Simulation summary

Within PBEsol+SOC, the brannerite-type Ti$_2$UO$_6$(110) surface (6.8 Å thick) is found to have an E$_{vac}$ − E$_{CBM}$ of 3.98 eV. the InBi$_3$Se$_6$(100) surface in Cmc2$_1$ (11.5 Å thick) was studied in DFT (PBEsol), where its E$_{vac}$ − E$_{CBM}$ equals 4.12 eV. A (11$\bar{2}$0) slab of pilsenite (Bi$_4$Te$_3$) (9.0 Å thick) was studied in DFT (PBEsol), where its E$_{vac}$ − E$_{CBM}$ equals 4.05 eV. the magnesium sulfide(101) surface in P4$_2$/mnm (10.5 Å thick) was studied in HSE06 hybrid DFT, where its E$_{vac}$ − E$_{CBM}$ equals 2.80 eV. the NiRb$_2$H$_4$(100) surface in I4/mmm (8.8 Å thick) was studied in DFT (PBEsol), where its E$_{vac}$ − E$_{CBM}$ equals 2.03 eV. the yttrium fluoroselenide(10$\bar{1}$0) surface in P6$_3$/mmc (10.5 Å thick) was studied in r2SCAN meta-GGA, where its E$_{vac}$ − E$_{CBM}$ equals 4.14 eV. Within HSE12, the (110) surface of Mn2As2O7 in C2/m (15.7 Å film) (remark: not the ground state) is found to have an E$_{vac}$ − E$_{CBM}$ of 3.56 eV. the Ba$_3$SiCl$_2$(100) surface in Immm (9.4 Å thick) was studied in r2SCAN meta-GGA, where its E$_{vac}$ − E$_{CBM}$ equals 1.87 eV.